DFT results

Hg2SSe (space group P63mc), (10-10) surface, 3.8 Å film by LDA → ionization potential (IP) 5.5 eV
rhombohedral Mg₂SiSe₆S (space group R3), free-standing 2D crystal, number of layers: 1 by HSE06 (remark: doubtful) → ionization potential (IP) 6.3 eV
ordered As₂S₁.₅Se₁.₅, point defect v(Se)× (site 3 of 3) in a sheet, calculated in a cell of 30 atoms by HSE06 (remark: doubtful) → ionization potential (IP) 5.6 eV
fluorite CdF2 (space group Fm-3m), (110) surface, 9.7 Å film by PBEsol → ionization potential (IP) 7.4 eV [measured: CdF2 (Fm-3m): ionisation energy 11.7 eV (photoemission threshold, Ar-sputtered and annealed surface, UPS)]
trigonal ordered GaSe₀.₅S₀.₅ (space group P3m1), free-standing 2D crystal, number of layers: 1 by LDA (remark: doubtful) → ionization potential (IP) 6.3 eV
GaAl3As3Bi (space group R3m), (11-20) surface, 10.3 Å film by PBEsol → ionization potential (IP) 4.7 eV
orthorhombic Si₃GeSn₂ (space group Imm2), (010) facet, 8.3 Å film with H-terminated surfaces by PW91 → ionization potential (IP) 4.4 eV
AlGa5Se6, sheet by LDA (remark: doubtful) → ionization potential (IP) 6.0 eV